Formula & Space group & System & Functional & Remark & Result \\
\hline
Mg1 O1 & Fm$\bar{3}$m & titanium-on-magnesium substitution, charge +1, spin 1/2, about D4h symmetry, nucleus: O with 6 Mg at 2.08 to 2.11 Å, 4.7 Å from the atom with the most spin, mean of 8 alike & PBEsol on HSE06 geometries & - & isotropic ¹⁷O HFCC -0.78 MHz; ¹⁷O anisotropic HFCC A$_{aniso}$ (A∥ = A$_{iso}$ + 2A_aniso) -0.19 MHz; ¹⁷O nuclear quadrupole coupling e²Qq/h -0.04 MHz; net spin within the atom's Voronoi cell 0.001 electrons \\
hydroxylated α-Al$_2$O$_3$ (0001) facet with bridge-bonded OH at a surface concentration of 15.3/nm² & - & Al atom (bonded to 3 O and Al of the surface) of the adsorbed product of the step O-H* + (O)2AlEt* → (O)3Al* + C2H6 (earlier: AlEt3 monomer binds at O-H and loses Et as C2H6, then the grafted group loses Et as C2H6 to another O-H), coverage 0.73 × 10¹⁴ cm⁻² & r²SCAN on r²SCAN+rVV10 geometries & the product may have lower forms & ground-state q$_{Bader}$(Al) 2.47 e; QTAIM charge of Al in the presence of the core hole, including the hole's charge 2.88 e; change in adsorbate Bader electron population from the ground state to the core-hole state (overestimates electron transfer) 0.59 \\
amorphous InZnO_x (In/Zn = 2/1) & - & O atom (bonded to 4 In; 2.65 Å from the defect) at interstitial H (charge -1; as H on metal; nearest metals In at 1.7 Å, Zn at 1.8 Å, In at 2.1 Å, In at 3.3 Å and In at 3.4 Å) & HSE06 on r²SCAN geometries & such values missed their lab check; a learned potential made the glass; usually not the lowest form at this charge & ¹⁷O QCC (C_Q) -2.21 MHz \\
W2N & I41/amd & Rh migration by the interstitial mechanism & r2SCAN & - & net Bader charge of the Rh atom in the transition state -0.74 e; magnetic moment of Rh at the transition state 0 μ_B; saddle-point relaxation volume 23.9 Å³; minimum Rh-W distance at the transition state 2.19 Å; minimum Rh-N distance at the transition state 2.64 Å \\
Ag & Fm$\bar{3}$m & F_i at the pure edge dislocation, b = (1/2)⟨110⟩,, 1/2⟨110⟩(111) slip system, dislocation line along ⟨112⟩, one defect every 9.9 Å along the dislocation & PBEsol & - & bulk value of the shortest F bond length 2.29 Å; Lowdin charge of F, bulk -0.66 e \\
amorphous In-Ga oxide (In:Ga = 1:2) & - & O atom (neighbours Ga at 1.91 Å (which has 4 O), Ga at 1.92 Å (5 O), In at 2.18 Å (6 O); 3.41 Å from the defect) at an O vacancy (charge +2; the missing O was bonded to 4 In; nearest metals In at 2.0 Å, In at 2.2 Å, In at 2.5 Å, Ga at 3.2 Å and In at 3.5 Å), 1 eV broadening, energy scale calibrated to ZnO's measured peak & r²SCAN with a full core hole & such values missed their lab check; a learned potential made the glass; includes a lasting rearrangement of the glass & O K-edge absorption onset at a cross section of 0.25 Mb 532.50 eV; absorption-weighted mean photon energy ⟨E⟩ at the O K edge from 528 to 548 eV 538.16 eV; location of the 1st of 2 maxima in the O K-edge absorption cross-section 534.0 eV; energy position of oxygen K-edge XANES peak 2 of 2 543.8 eV \\
amorphous GaZnO_x (Ga/Zn = 2/1) & - & Zn atom (bonded to 5 O; to 6 O without the defect; 3.51 Å from the defect) at an O vacancy holding one H (charge -1; as H on metal; the missing O was bonded to 3 Ga; nearest metals Ga at 1.7 Å, Ga at 1.8 Å, Ga at 2.2 Å, Zn at 2.9 Å and Ga at 3.1 Å) & LAK on r²SCAN geometries & such values missed their lab check; a learned potential made the glass; metals trap two of the electrons & ⁶⁷Zn quadrupole coupling constant (C_Q) 23.4 MHz \\
amorphous In-Ga-Zn oxide (In:Ga:Zn = 1:3:6) & - & O atom (bonded to 3 Zn; 2.93 Å from the defect) at an O vacancy holding one H (charge +1; as H on metal; the missing O was bonded to 4 Zn; nearest metals Zn at 2.0 Å, Zn at 2.0 Å, Zn at 2.9 Å, Zn at 2.9 Å and Zn at 3.3 Å) & HSE06 on r²SCAN geometries & such values missed their lab check; a learned potential made the glass & ¹⁷O QCC (C_Q) 2.59 MHz \\
isolated slab with 8 metal-atom layers built from bulk ferroelectric Pca21 HfO$_2$ in the (101) orientation & - & slab at +3% equibiaxial strain, polar axis along [001], coverage of 1 OH⁻ (positive face) and 1 H⁺ (negative face) per 39 Å² & r²SCAN+rVV10 & not checked against measurements; the bare film is only metastable & reaction energy relative to the bare film per pair of charges added to the surfaces, with uptake of H$_2$O (negative if favorable) -2.904 eV \\
Si–P rupture in Si(OH)$_3$–PH$_2$ by OH⁻ in aqueous medium (cluster model, Si:P) & - & 3 extra explicit H2O, [etchant] = 1 M, associative pathway & LC-ωPBE-D3(BJ)/SMD//B3LYP-D4 & this method missed its lab check & Gibbs free energy barrier at 25 °C (largest rise from the reactants or any preceding minimum) 54.4 kJ/mol; base-10 logarithm of the per-bond Eyring rate in s⁻¹ at 25 °C and an etchant concentration of 1 mol L⁻¹ 3.3 \\
N at the O site near the Al$_{0.25}$Ga$_{0.75}$N(0001) interface with Al$_2$O$_3$ on top & - & depth 1.1 Å in a-Al$_2$O$_3$ from interface 2 with the N face (000$\bar{1}$) of Al$_{0.25}$Ga$_{0.75}$N, site with 3 Al neighbours & TASK & one site in one model; shallow levels aren't counted & stable charge state q at E$_F$ = E$_V$ (Al$_{0.25}$Ga$_{0.75}$N) 1 e; stable charge state at the CBM of Al$_{0.25}$Ga$_{0.75}$N -1 e \\
Mo(NH$_2$)(PF$_3$)$_2$* dissociation to Mo(NH)(PF$_3$)$_2$* and H* on the Mo/N termination of β-Mo$_2$N(001) & - & - & RPBE//rev-vdW-DF2 & - & energy barrier for the surface reaction from the adsorbed initial state 1.37 eV \\
initially bare GaN(10$\bar{1}$0) with 2.0 N per nm² removed and 3 Br put in place of each & - & surface unit cell of 0.99 nm² & rev-vdW-DF2//r²SCAN+rVV10 & - & vacuum level offset between the modified and unmodified surfaces (modified minus unmodified), referenced to the bulk-like region of the slab 1.07 eV \\
O4 Si1 Zr1 & I4$_1$/amd & nickel-on-silicon substitution & r²SCAN with HSE06 band edges & this method missed its lab check on levels & ZPL energy for hole capture by the -2 charge state 3.68 eV; Franck–Condon relaxation energy on hole trapping by the -2 charge state 0.91 eV; average vibrational quantum for hole capture by a center of charge -2 81 meV; lower-bound Huang-Rhys factor for capture of a hole by the defect with charge -2 11.2; crossing-point barrier for nonradiative multiphonon hole capture by the center in charge state -2 2.12 eV; FWHM at room temperature of the luminescence from hole capture by a centre of charge -2 0.67 eV \\
OH-terminated α-cristobalite SiO$_2$(101) with 4.9 single Si-OH groups per nm² & - & band of the O-H stretch of hydrogen-bonded OH bonded to Si (one mode per cell) at the reacting site after the step O-SiMe3* + InMe3 → O-InMe2* + SiMe4 (earlier: SiMe3(NMe2) binds at O-H and loses NMe2 as HNMe2), 1.6 nm² supercell & PBEsol & not checked against measurements; another conformer than in r2SCAN+rVV10; the product may have lower forms & out-of-plane IR intensity per cell 7.7 km/mol \\
YAG (Y$_3$Al$_5$O$_{12}$) & - & palladium-on-yttrium substitution & r²SCAN with HSE06 band edges & less sure for a partly filled d or f shell; the host's gap may be too narrow & (1+/0) CTL above the VBM 1.58 eV; (1+/0) CTL below the CBM 4.67 eV; (0/1-) CTL above the VBM 2.65 eV; (0/1-) CTL below the CBM 3.60 eV; (1-/2-) CTL above the VBM 4.22 eV; (1-/2-) CTL below the CBM 2.04 eV \\
N on O's site near the interface of SiO2 on the polar faces of GaN & - & 5.8 Å into the amorphous SiO2 from interface 1, the Ga face, (0001), of GaN against SiO2, at a site bonded to 2 Si & HSE06 & one site in one model; this method missed its lab check & a$_{iso}$ (14N, atom with the most spin, q = +1) 29.7 MHz \\
oxygen vacancy with added NH near the interface of orthorhombic Hf$_{0.5}$Zr$_{0.5}$O$_2$(100) on amorphous SiO$_2$ & - & located 0.3 Å inside the orthorhombic Hf$_{0.5}$Zr$_{0.5}$O$_2$ layer from interface 1 & TASK & one site in one model; the same calculation in HSE06 missed its lab check & (0/-1) charge transition level above the VBM of orthorhombic Hf$_{0.5}$Zr$_{0.5}$O$_2$ 5.01 eV \\
W(110), with half a layer of O in threefold hollows (2×1), after adsorbing 7.1 F per nm² & - & 1.13 nm² cell & rev-vdW-DF2//r²SCAN+rVV10 & a rebuilt layer, which a real surface needn't reach; r2SCAN+rVV10 missed its lab check on level shifts & work function 6.20 eV; work-function difference, modified minus unmodified surface 0.93 eV \\
4H-SiC & - & magnesium-on-silicon substitution neighboring a sulfur-on-carbon substitution, 4H polytype, charge +1, spin 1/2, on the quasi-cubic site of C and the quasi-cubic site of Si, about C1 symmetry, nucleus: C with 3 Si at 1.81 to 1.84 Å and 1 Mg at 2.03 Å, 3.54 Å from the atom with the most spin & PBEsol on HSE06 geometries & - & A$_{iso}$(¹³C) 9.25 MHz; ¹³C anisotropic hyperfine parameter b (A∥ = a + 2b) 14.7 MHz; net spin within the atom's Voronoi cell 0.148 electrons \\
a free-standing (001) film of 6 cation layers cut from monoclinic (P21/c) Hf0.5Zr0.5O2 & - & Hf and Zr in alternate planes, 2×1 cell, bare, doped with 2 La for Hf and 1 O vacancy per 53 Å² cell, dopants in the middle layers & r²SCAN on r²SCAN+rVV10 geometries & not checked against measurements & solution energy (hexagonal La$_2$O$_3$ consumed, monoclinic HfO$_2$ formed) 0.479 eV per La \\
aqueous oxidation of the Si-H bond of Si-H at a corner of a ten-atom cage cut from silicon and capped with H, as on a (111) face (a cluster model of silicon) by ClO⁻ & - & +3 explicit H2O, 1 M etchant, 1-step oxidation, alternative to the lowest route found & r²SCAN-D4/SMD//B3LYP-D4 & this method missed its lab check; only the oxidant's O transfer was searched, and its Cl transfer may be much faster & Gibbs free energy barrier at 25 °C (largest rise from the reactants or any preceding minimum) 49.4 kJ/mol \\
antimonselite (Sb$_2$Se$_3$) & - & silicon-on-antimony substitution, Wyckoff position 4c, coordinated by 5 Se at an average distance of 2.84 Å & DD-RSH-CAM & a lower state may be missing; this method missed its lab check & (1+/1-) CTL below the CBM 0.38 eV \\
Cu-for-Si substitution near the SiO$_2$/Si(001) interface & - & 3.6 Å deep in Si, measured from interface 1 & r2SCAN & one site in one model & 0/-1 CTL with respect to the VBM of Si 0.14 eV \\
H_i defect in amorphous In-Al-Zn oxide, cation ratio In:Al:Zn = 3:1:2 & - & site average, O bonded to 1×In + 2×Al & r2SCAN & a learned potential made the glass; not checked against measurements & relative energy with respect to the average oxygen site, charge +1 0.26 eV \\
Si2 Zr1 & Cmcm & chromium-on-zirconium substitution & optB86b-vdW on r²SCAN geometries & not checked against measurements; may not be converged with the cell's size & dissolution energy of Cr with elemental bulk Cr and Zr as reference states 2.98 eV \\
beta-Ga$_2$O$_3$ & C2/m & beryllium-on-gallium substitution neighboring a carbon-on-oxygen substitution, charge 0, spin 1/2, on the Ga site with 4 O at a mean 1.84 Å and the O site with 3 Ga at a mean 1.87 Å, about C1 symmetry, nucleus: Ga with 4 O at 1.83 to 1.87 Å, 4.75 Å from the atom with the most spin & PBEsol on HSE06 geometries & this charge is never the stable one & ⁶⁹Ga nuclear quadrupole coupling eQV_zz/h 19.2 MHz; net spin within the atom's Voronoi cell 0.003 electrons \\
intergranular molybdenum diffusion along the Σ3(111)[1$\bar{1}$0] symmetrical tilt boundary in fcc iridium & - & - & PBEsol & the same calculation in r2SCAN missed its lab check & activation energy Q for diffusion parallel to [1$\bar{1}$0], incl. any defect formation 4.19 eV; activation energy Q for diffusion parallel to [11$\bar{2}$], incl. any defect formation 4.19 eV; activation energy in the easiest direction minus the bulk value -0.77 eV; activation energy of the triple product sδD_gb minus that of bulk diffusion (easiest direction) -0.85 eV \\
the gas-phase protolysis Rh(CH3O)F5 + CH3OH → Rh(CH3O)2F4 + HF & - & - & transition-state theory with Eckart tunneling on r²SCAN-D4//ωB97X-D3(BJ) & the same calculation in ωB97M-V missed its lab check on rates; spin-contaminated; a ground state's spin is unsure; needs a change of spin, so may be far slower; another path, which needs no crossing of spins, may set the rate; overstated, as the saddle lies below the reactants & log10 of the second-order rate constant (cm^3 molecule^-1 s^-1) for the S = 3/2 pathway at 100 °C in the infinite-pressure limit -16.7; log10 of the second-order rate constant (cm^3 molecule^-1 s^-1) for the S = 3/2 pathway at 200 °C in the infinite-pressure limit -15.9; log10 of the second-order rate constant (cm^3 molecule^-1 s^-1) for the S = 3/2 pathway at 300 °C in the infinite-pressure limit -15.3; log10 of the second-order rate constant (cm^3 molecule^-1 s^-1) for the S = 3/2 pathway at 400 °C in the infinite-pressure limit -14.9 \\
AlCl3 adsorbed on Al-terminated NiAl(100) & - & - & rev-vdW-DF2 & this method missed its lab check on binding energies & ΔG$_{ads}$ (harmonic approximation, 200 °C, 10 Pa) -1.49 eV; ΔG$_{ads}$ (harmonic approximation, 300 °C, 10 Pa) -1.24 eV; ΔG$_{ads}$ (harmonic approximation, 400 °C, 10 Pa) -1.00 eV \\
amorphous InZnO_x (In/Zn = 5/1) & - & O atom (bonded to 4 In; 3.84 Å from the defect) at an O vacancy holding two H (charge 0; as two H on metals; the missing O was bonded to 3 In; nearest metals In at 2.0 Å, In at 2.3 Å, In at 2.5 Å, Zn at 2.9 Å and In at 3.4 Å) & HSE06 on r²SCAN geometries & such values missed their lab check; a learned potential made the glass & ¹⁷O QCC (C_Q) 2.58 MHz \\
zinc-blende CdTe & F-43m & Cl on Te's site next to interstitial H, charge 0, atom: Cl with 3 Cd at 2.62 to 3.22 Å, part of the defect & HSE06 ΔSCF on r²SCAN geometries & such values missed their lab check, which had only other elements & Cl 2p core-level shift with respect to Cl_Te in the +1 charge state -0.77 eV \\